O vacancy near the interface of m-ZrO₂(001) on a-SiO₂, 1.9 Å into the amorphous SiO2 from interface 2, at a site bonded to 2 Si / TASK (remark: one site in one model; a metastable level in HSE06; not converged with the cell's size; the same calculation in HSE06 missed its lab check) / transition level above valence band of monoclinic ZrO2 (+2/+1) 3.23 eV